{"formula": "Fe_5 on TiN(111):F, with F in all sites of the next N layer", "case": "most stable isomer lying flat on the surface", "xc": "r²SCAN+rVV10", "remark": "an idealized termination", "smallest Fe-Fe separation within the cluster [Å]": 2.23, "shortest bond length to surface F [Å]": 2.19, "qB(cluster) [e]": 1.03, "cluster net spin magnetic moment from Hirshfeld analysis [μ_B]": 16.8, "cluster/support interaction energy with the isolated cluster kept at its adsorbed geometry (positive for attraction) [eV]": 1.46}